c-[CCHCH(O)CHCH]* + O* → c-[CCCHCH(O)CH]* + OH* on Ir(100)
functional: RPBE//rev-vdW-DF2
transition-state energy relative to the separately adsorbed reactants: 1.29 eV